CuAu-I ordered InGaAs2 (P-4m2), Si on Ga's site, In and Ga in alternate (001) planes (the real alloy is mostly random), charge +1, atom: As with 1 Si at 2.40 Å, 1 Ga at 2.53 Å and 2 In at 2.66 Å, 2.4 Å from the defect by PBEsol ΔSCF on r²SCAN geometries (remark: such values missed their lab check; one k-point can split like atoms by about 0.3 eV) → ΔBE(As 3d) vs. defect-free bulk 0.47 eV
zinc-blende GaAs (F-43m), Si on Ga's site next to interstitial H, charge 0, atom: As with 1 Si at 2.39 Å and 3 Ga at 2.46 to 2.47 Å, 2.4 Å from the defect by r²SCAN ΔSCF (remark: such values missed their lab check; one k-point can split like atoms by about 0.3 eV) → ΔBE(As 3d) vs. defect-free bulk 0.14 eV, initial-state component of the arsenic 3d XPS chemical shift, referenced to the defect-free host 0.15 eV, ΔEB(As 3d) due to final-state effects (vs. the pristine host) -0.01 eV
Al2O3/As-terminated In0.5Ga0.5As(001), As atom (bonded to 2 Ga at 2.48 to 2.50 Å and 2 In at 2.62 to 2.63 Å; 9.7 Å into the In0.5Ga0.5As from the interface) in a stack by HSE06 ΔSCF (remark: atoms' shifts narrowly missed their lab check; one small model of the interface; the alloy is an ordered stand-in) → As 3d binding energy shift relative to the average inside the In0.5Ga0.5As layer 0.00 eV
diamond cubic Si (Fd-3m), As on Si's site next to C on Si's site, charge -1, atom: As with 3 Si at 2.38 to 2.39 Å and 1 C at 3.02 Å, part of the defect by r²SCAN ΔSCF (remark: such values missed their lab check; one k-point can split like atoms by about 0.3 eV) → As 3d core-level binding energy shift relative to substitutional As on the Si site in charge state +1 -1.61 eV, As 3d initial-state CLS vs. As_Si (q = +1) -1.62 eV, As 3d XPS shift due to final-state effects (referenced to arsenic substituting for silicon in the +1 charge state) 0.01 eV
wurtzite gallium nitride (No. 186), As atom occupying a Ga lattice site (As_Ga), charge 0, atom: As with 3 N at 1.93 Å, part of the defect by PBEsol ΔSCF on r²SCAN geometries (remark: such values missed their lab check) → As 3d core-level binding energy shift relative to substitutional As on the Ga site in charge state +2 -2.17 eV
cubic boron arsenide (No. 216), Si atom occupying an As lattice site (Si_As), charge -1, atom: As with 4 B at 2.07 Å, 3.4 Å from the defect by r²SCAN ΔSCF (remark: such values missed their lab check) → ΔBE(As 3d) vs. defect-free bulk -0.46 eV, initial-state component of the arsenic 3d XPS chemical shift, referenced to the defect-free host -0.45 eV, ΔEB(As 3d) due to final-state effects (vs. the pristine host) -0.01 eV